Relaxed structures from a DFT study of K on Ge's site in GeSi3 (P-4m2)

They can include metastable forms and reference structures, such as a clean host or a free molecule. Learned potentials proposed many of the starting structures, and made any amorphous part.

A periodic cell (Ge11KSi36, net moment 3 μB), relaxed in DD-RSH-CAM:
48
Lattice="-3.8855 -7.7711 -5.4926 3.8855 -7.7711 5.4926 -7.7711 3.8855 5.4926" pbc="T T T"
Si -2.021 -5.765 -2.772
Si -5.879 -5.767 -2.741
Si -1.929 -9.715 -2.648
Si -1.944 -11.66 -1.351
Si -5.849 -7.698 -1.407
Si -1.946 -7.697 -1.438
Si -5.834 -3.844 -1.39
Si -1.983 -3.84 -1.415
Ge -3.93 -11.604 0.002
Ge -0.023 -7.785 0.001
Ge -7.788 -7.743 0.004
Ge -3.876 -7.699 -0.043
Ge -3.892 -3.849 0.014
Ge -0.024 -11.711 0.055
Ge -7.732 -3.831 0.065
Si -0.09 -13.632 1.415
Si -0.026 -9.726 1.402
Si -3.893 -9.628 1.358
Si -7.814 -5.815 1.418
Si -3.918 -5.794 1.4
Si -0.031 -5.826 1.393
Si -7.832 -1.87 1.421
Si -3.933 -1.892 1.375
Si -0.082 -2.742 2.014
Si -1.972 -9.684 2.745
Si -5.847 -9.592 2.671
Si -1.973 -5.783 2.742
Si 1.901 -5.777 2.74
Si -5.868 -1.907 2.736
Si 1.905 -9.67 2.76
Si -5.864 -5.798 2.755
Si -2.077 -1.894 2.81
Si -5.042 -11.601 3.483
Si 1.934 -7.704 4.045
Si -5.874 -7.735 4.108
Si -1.956 -7.733 4.057
Si -5.863 -3.851 4.078
Si -2.012 -3.858 4.109
Si -5.83 0.033 4.072
Ge 0.019 -7.748 5.433
Ge -7.808 -0.024 5.434
Ge -3.902 -7.746 5.465
Ge -3.943 -3.882 5.521
K -7.095 3.185 5.488
Si -0.006 -5.814 6.843
Si -3.951 -5.827 6.894
Si -3.94 -1.92 6.888
Si -1.951 -5.86 8.139

A periodic cell (Ge11KSi36, net moment 1 μB), relaxed in DD-RSH-CAM:
48
Lattice="-3.8855 -7.7711 -5.4926 3.8855 -7.7711 5.4926 -7.7711 3.8855 5.4926" pbc="T T T"
Si -2.02 -5.768 -2.767
Si -1.913 -9.686 -2.671
Si -5.873 -5.778 -2.741
Si -1.98 -11.658 -1.398
Si -5.854 -7.702 -1.393
Si -1.95 -7.695 -1.424
Si -5.825 -3.83 -1.419
Si -2.002 -3.822 -1.412
Ge -0.056 -11.704 0.027
Ge -0.016 -7.795 -0.004
Ge -3.883 -7.729 -0.029
K -10.891 -4.63 0.005
Ge -3.898 -3.866 0.017
Ge -0.057 -3.934 -0.028
Ge -7.728 -3.824 0.022
Si -0.094 -13.636 1.402
Si -3.901 -9.662 1.383
Si -0.006 -9.729 1.408
Si -0.044 -5.853 1.4
Si -7.806 -5.806 1.388
Si -3.923 -5.812 1.397
Si -7.836 -1.875 1.408
Si -3.931 -1.904 1.355
Si -0.066 -2.715 2.025
Si -1.96 -9.658 2.742
Si -5.876 -9.57 2.679
Si -5.87 -5.78 2.749
Si -1.983 -5.788 2.742
Si 1.875 -5.807 2.749
Si -5.868 -1.897 2.729
Si 1.906 -9.628 2.789
Si -2.073 -1.889 2.811
Si -5.053 -11.585 3.444
Si -5.891 -7.712 4.11
Si -1.962 -7.724 4.079
Si 2.039 -7.681 4.133
Si -2.002 -3.859 4.108
Si -5.854 -3.838 4.074
Si -5.858 0.039 4.08
Ge 0.034 -7.758 5.413
Ge -3.917 -7.734 5.475
Ge -3.937 -3.877 5.522
Ge -0.041 -3.863 5.501
Ge -3.919 0.02 5.492
Si 0.001 -5.841 6.846
Si -3.958 -5.817 6.905
Si -3.963 -1.92 6.888
Si -1.948 -5.859 8.14

A periodic cell (Ge11KSi36, net moment 1 μB), relaxed in HSE06 with forces of up to 0.10 eV/Å left:
48
Lattice="-3.8855 -7.7711 -5.4926 3.8855 -7.7711 5.4926 -7.7711 3.8855 5.4926" pbc="T T T"
Si -2.017 -9.747 -2.739
Si -5.967 -5.868 -2.688
Si -1.91 -5.792 -2.66
Si -2.002 -11.724 -1.432
Si -5.861 -7.818 -1.389
Si -1.953 -7.787 -1.42
Si -5.818 -3.906 -1.379
Si -1.935 -3.852 -1.359
Ge -0.058 -11.618 -0.053
Ge -0.019 -7.75 -0.003
Ge -3.889 -7.744 -0.035
Ge -3.88 -3.892 0.03
Ge -0.007 -3.849 0.023
Ge -7.712 -3.909 0.065
Si -3.876 -9.702 1.332
Si -0.032 -9.705 1.382
Si -7.84 -5.883 1.417
Si -3.913 -5.844 1.399
Si -0.01 -5.823 1.408
Si -7.814 -1.926 1.397
Si -3.941 -1.936 1.386
Si -0.097 -1.98 1.451
Si -0.074 -12.837 1.99
Si -5.824 -9.696 2.642
Si -1.972 -9.751 2.733
Si 1.891 -9.731 2.736
Si -5.874 -5.863 2.731
Si -1.965 -5.851 2.739
Si -5.87 -1.976 2.742
Si 1.895 -5.945 2.796
Si -2.023 -1.98 2.764
Si -5.038 -11.732 3.479
Si -5.849 -7.81 4.075
Si -1.956 -7.808 4.057
Si -5.865 -3.922 4.07
Si -1.997 -3.926 4.097
Si -5.857 -0.046 4.099
Si 2.063 -7.891 4.152
Ge 0.033 -7.836 5.395
Ge -3.897 -7.79 5.46
Ge -3.931 -3.917 5.488
Ge -0.041 -3.909 5.481
Ge -3.92 -0.043 5.507
K -6.99 -10.99 5.551
Si -0.034 -5.906 6.809
Si -3.958 -5.865 6.867
Si -3.957 -1.988 6.902
Si -1.979 -5.957 8.151

A periodic cell (Ge11KSi36, charge +1), relaxed in DD-RSH-CAM with forces of up to 0.14 eV/Å left:
48
Lattice="-3.8855 -7.7711 -5.4926 3.8855 -7.7711 5.4926 -7.7711 3.8855 5.4926" pbc="T T T"
K -3.876 -7.813 -4.343
Si -5.885 -5.744 -2.685
Si -1.924 -11.702 -1.39
Si -5.807 -7.76 -1.443
Si -1.934 -7.754 -1.414
Si -2.016 -3.836 -1.371
Si -6.015 -3.837 -1.338
Ge -3.881 -7.761 -0.018
Ge -8.086 -3.863 -0.026
Ge -3.979 -3.882 0.012
Si -7.829 -5.833 1.33
Si -7.811 -1.913 1.331
Si 0.014 -9.785 1.373
Si -3.869 -9.714 1.365
Si -3.886 -5.825 1.389
Si 0.014 -5.732 1.381
Si -3.857 -1.926 1.353
Si 0.027 -12.754 1.924
Si 0.012 -2.863 1.991
Si -5.871 -9.698 2.608
Si -5.839 -1.943 2.649
Si -1.931 -9.748 2.717
Si -5.861 -5.807 2.663
Si -1.922 -5.814 2.72
Si -9.642 -5.882 2.825
Si -2.008 -2.011 2.811
Si -9.624 -1.865 2.823
Si -6.158 -11.657 3.875
Si -5.764 -7.775 3.949
Si 2.301 -7.779 3.871
Si -5.84 0.017 3.95
Si -1.78 -7.786 4
Si -5.845 -3.876 4.012
Si -1.984 -3.937 4.135
Ge -3.799 -7.801 5.348
Ge -7.685 -7.832 5.355
Ge 0.275 -7.775 5.401
Ge -3.922 0.026 5.38
Ge -7.764 0.092 5.358
Ge -7.74 -3.868 5.499
Ge -3.955 -3.912 5.481
Ge 0.005 -3.882 5.475
Si -3.906 -5.906 6.775
Si 0.052 -5.832 6.826
Si -3.913 -1.902 6.769
Si -1.967 -5.84 8.094
Si -5.792 -5.886 8.157
Si -5.788 -1.904 8.165

A periodic cell (Ge11KSi36, charge +1), relaxed in r2SCAN with forces of up to 0.16 eV/Å left:
48
Lattice="-3.8855 -7.7711 -5.4926 3.8855 -7.7711 5.4926 -7.7711 3.8855 5.4926" pbc="T T T"
K -3.874 -7.816 -4.369
Si -5.879 -5.745 -2.688
Si -1.932 -11.7 -1.393
Si -5.808 -7.761 -1.442
Si -1.935 -7.755 -1.416
Si -2.007 -3.836 -1.377
Si -5.993 -3.837 -1.34
Ge -3.88 -7.76 -0.023
Ge -8.052 -3.865 -0.022
Ge -3.963 -3.88 0.012
Si -7.825 -5.835 1.334
Si -7.807 -1.913 1.335
Si 0.011 -9.777 1.37
Si -3.869 -9.711 1.358
Si -3.888 -5.827 1.383
Si 0.01 -5.737 1.377
Si -3.858 -1.929 1.356
Si 0.024 -12.766 1.906
Si 0.011 -2.856 1.976
Si -5.865 -9.695 2.61
Si -1.935 -9.742 2.717
Si -5.857 -5.809 2.668
Si -1.927 -5.817 2.719
Si -5.836 -1.943 2.658
Si -9.647 -5.882 2.82
Si -2.002 -2.012 2.808
Si -9.631 -1.866 2.817
Si -6.102 -11.655 3.876
Si 2.25 -7.778 3.877
Si -5.775 -7.774 3.96
Si -1.805 -7.784 4.009
Si -5.844 -3.878 4.02
Si -5.832 0.015 3.961
Si -1.982 -3.936 4.133
Ge -7.698 -7.817 5.357
Ge -3.814 -7.798 5.359
Ge 0.245 -7.774 5.408
Ge -3.916 0.022 5.389
Ge -7.762 0.079 5.357
Ge -7.743 -3.868 5.494
Ge -3.951 -3.91 5.479
Ge 0.003 -3.885 5.478
Si -3.904 -5.898 6.777
Si 0.05 -5.831 6.83
Si -3.911 -1.907 6.774
Si -1.964 -5.844 8.1
Si -5.794 -5.88 8.155
Si -5.793 -1.906 8.164
